Computed values

Q: What does PBEsol give for MgSiAs2 (P3m1) (remark: without LO-TO splitting)?
A: The highest phonon wavenumber at q = 0 (without LO–TO splitting) is 423 1/cm.

Q: What does PET-MAD-S 1.6 (machine-learned potential) give for VSiC2 (P3m1) (remark: without LO-TO splitting)?
A: The highest phonon wavenumber at q = 0 (without LO–TO splitting) is 822 1/cm.

Task: estimate the PBE result for NbWO4 (Cmmm) (remark: without LO-TO splitting).
Answer: highest phonon wavenumber at q = 0 (without LO–TO splitting) 662 1/cm

Q: What does PET-MAD-S 1.6 (machine-learned potential) give for IrPdGe (P4/nmm) (remark: without LO-TO splitting)?
A: The highest phonon wavenumber at q = 0 (without LO–TO splitting) is 297 1/cm.

Task: estimate the SevenNet-l3i5 (machine-learned potential) result for WGeSi (I4mm) (remark: without LO-TO splitting).
Answer: highest phonon wavenumber at q = 0 (without LO–TO splitting) 411 1/cm

Task: estimate the MACE-MPA-0 (machine-learned potential) result for Ru3Ag (P4/mmm) (remark: without LO-TO splitting).
Answer: highest phonon wavenumber at q = 0 (without LO–TO splitting) 157 1/cm

Task: estimate the PET-OMat-S (machine-learned potential) result for PtNi4Al5 (P4/mmm) (remark: without LO-TO splitting).
Answer: highest phonon wavenumber at q = 0 (without LO–TO splitting) 352 1/cm

Task: estimate the CHGNet 0.3.0 (machine-learned potential) result for Na2CoSnO4 (C2/m) (remark: without LO-TO splitting).
Answer: highest phonon wavenumber at q = 0 (without LO–TO splitting) 503 1/cm

Task: estimate the SevenNet-l3i5 (machine-learned potential) result for TiW6 (C2/m) (remark: without LO-TO splitting).
Answer: highest phonon wavenumber at q = 0 (without LO–TO splitting) 220 1/cm

Task: estimate the PET-OMat-S+D3(BJ) (machine-learned potential) result for BiSbSeTe2 (P2/m) (remark: without LO-TO splitting).
Answer: highest phonon wavenumber at q = 0 (without LO–TO splitting) 167 1/cm

Q: What does PBE give for In5P2As3 (R3m) (remark: without LO-TO splitting)?
A: The highest phonon wavenumber at q = 0 (without LO–TO splitting) is 306 1/cm.

Task: estimate the PET-MAD-S 1.6 (machine-learned potential) result for ScCu2N2I (P-6m2) (remark: without LO-TO splitting).
Answer: highest phonon wavenumber at q = 0 (without LO–TO splitting) 402 1/cm